Computed values

| crystal | symmetry | theory | shear modulus μ [GPa] | E-modulus [GPa] |
|---|---|---|---|---|
| Mn6Fe7 | R3m, no. 160 | r2SCAN | 80 | 194 |